W2TiMoSe8 (Pmm2) by optB88-vdW (remark: doubtful: the average over energy may be far from the value at the Fermi level itself, and can even change the other way) => electronic density of states near the Fermi level (within about 0.4 eV) 0.339 states/eV per atom
CO3Sr (Imm2, #44) by GW (G0W0@r2SCAN) => calculated maximum gap around the Fermi energy 6.987 eV, calculated energy of the lowest unoccupied state relative to the highest occupied state 6.987 eV
Al11LaRh (P-1, #2), neutral v_Al center (next to 8 Al and 2 Rh), 26-atom cell, from the pure elements by MS1 (remark: doubtful: it includes the strain energy of another functional's geometry) => defect formation energy 0.38 eV
Ag6CaLa2 (P6/mmm, #191) by OFR2 (remark: doubtful: it includes the strain energy of another functional's geometry) => formation enthalpy -0.26 eV/atom
(110)-oriented Ga2SSi surface (I-42d, #122), 11.7 Å film by HSE06 => calculated energy gap 1.61 eV
(100)-oriented Ge3RhSr surface (I4mm, #107), 8.8 Å film by r2SCAN => electronic density of states near the Fermi level (within about 0.2 eV) 0.552 states/eV per atom
ordered Ta0.75Nb0.25Pt3 (Fmm2, #42) by HSE06 (remark: doubtful: it includes the strain energy of another functional's geometry) => formation enthalpy -0.86 eV/atom
(010)-oriented AgO8ScTe2 surface (Cmmm, #65), 3.6 Å film by r2SCAN => mean nearest-neighbor separation 1.983 angstrom, film thickness t from the outermost nuclear positions 2.582 angstrom, minimum interatomic distance 1.915 angstrom
HfGe2 (C2/c), Al substituting for Ge (6-fold site), 1 in 20 by PBEsol => electronic density of states near the Fermi level (within about 0.4 eV) 0.270 states/eV per atom
Pd2Te3 (P-3m1), (10-10) surface, 10.6 Å film by HSE06 => electronic density of states near the Fermi level (within about 0.2 eV) 0.226 states/eV per atom
AsS3Sc4 (I4/mmm, #139) by WC => electronic density of states near the Fermi level (within about 0.2 eV) 0.482 states/eV per atom
In2MgPo4 (I-42m, #121) by EV93 => calculated smallest direct gap 0.385 eV
Ag5Sn (Cmmm), (100) surface, 8.4 Å film by HSE12 (remark: doubtful: it includes the strain energy of another functional's geometry) => γ_surf 0.81 J/m²
ordered Ta0.5Nb0.5Co2 (P-6m2, #187), neutral v_Nb center, 36-atom cell by r2SCAN => mean radial shift ⟨Δr⟩ of the defect's first neighbours (negative if inward) -0.049 angstrom, largest displacement of a host atom 0.212 angstrom
WTe3O12 (R-3) by r2SCAN (remark: doubtful: two programs disagree under PBEsol) => formation enthalpy -1.33 eV/atom
Ag2Cr2S6Sb (C2/m, #12) by PBEsol (remark: without LO-TO splitting) => highest Γ-point phonon frequency 393 1/cm
FeZrF6 (Fm-3m), neutral Fe vacancy, 32-atom cell by PBEsol => electronic density of states near the Fermi level (within about 0.4 eV) 0.320 states/eV per atom, spin polarisation near the Fermi level -100 %, total spin moment m_s of the cell 14 μ_B, maximum site-projected spin moment 3.913 μ_B
(100)-oriented CLi2N2 surface (I4/mmm, #139), 3.7 Å film by PBEsol => EA 1.36 eV
Au2Bi3Cu4Sn3 (P3m1, #156), neutral B_i center, 36-atom cell, from the pure elements by MS-B86bl (remark: doubtful: it includes the strain energy of another functional's geometry) => defect formation energy 2.32 eV
Al2MgSe4, Cd_Al center in a sheet, 1 in 8 by mBEEF (remark: doubtful) => WF 6.43 eV
CHf4N3 (P4/mmm, #123), neutral N_C center, 32-atom cell by r2SCAN+rVV10 => electronic density of states near the Fermi level (within about 0.4 eV) 0.258 states/eV per atom
CaRuNiSi2 (I-4m2) by PBEsol => wavenumber of the lowest-lying optical phonon at the Brillouin zone centre (negative if imaginary) 194.2 1/cm
cubic CTa, S_C center, 1 in 27 by HSE06 => electronic density of states near the Fermi level (within about 0.4 eV) 0.273 states/eV per atom
AlPt5 (P4/mmm, #123) by PET-OMat-S (machine-learned potential) => elastic modulus C44 78.94 GPa, ν_VRH 0.365, longitudinal wave velocity of the polycrystalline aggregate 4.112 km s⁻¹, isotropic aggregate V_S 1.895 km s⁻¹, elastic-constant Debye temperature T_D 256.4 K
ordered Sr0.75Ca0.25HfO3 (Pm, #6) by r2SCANh => calculated maximum gap around the Fermi energy 5.699 eV, calculated energy of the lowest unoccupied state relative to the highest occupied state 5.699 eV
(010)-oriented Au3Ca2Y surface (Cmmm, #65), 22.8 Å film by PBEsol => calculated energy gap 0.00 eV
AuCuO2 (P63/mmc, #194), N_O center, 1 in 16 by PBEsol => electronic density of states near the Fermi level (within about 0.4 eV) 0.689 states/eV per atom, spin polarisation near the Fermi level 2.78 %, total spin moment m_s of the cell 5.539 μ_B, maximum site-projected spin moment 0.607 μ_B
Rb2Sb2Sn (C2/c, #15), S_Sb center, 1 in 12 by HSE06 => calculated maximum gap around the Fermi energy 0.643 eV, calculated energy of the lowest unoccupied state relative to the highest occupied state 0.643 eV, total spin moment m_s of the cell 1 μ_B, maximum site-projected spin moment 0.163 μ_B
(001)-oriented Ag2In surface (Cmcm, #63), 12.0 Å film by r2SCAN+SOC => electronic density of states near the Fermi level (within about 0.2 eV) 0.274 states/eV per atom
Ca3O6Ru (R-3, #148), neutral v_O center (site 1 of 2), 40-atom cell by HISS => calculated maximum gap around the Fermi energy 1.399 eV, calculated energy of the lowest unoccupied state relative to the highest occupied state 1.034 eV, total spin moment m_s of the cell 10 μ_B, maximum site-projected spin moment 1.960 μ_B
NiSnBi (R-3m), (11-20) surface, 6.4 Å film by PBEsol => WF 4.52 eV
Zr2PdAl (P4/mmm), (110) surface, 8.5 Å film by r2SCAN => WF 3.81 eV